Q: What does HISS + one-dimensional multiphonon theory with HSE06 coupling give for Mg on a lattice site (MgSi) in silicon-I (net spin 3 μB at charge +1 and 2 μB at charge 0) (remark: the spin is unsure; such values missed their lab check badly, and real capture can be far faster)?
A: The direct NMP hole capture cross section, 300 K, charge state 0 is 8.7e-15 cm².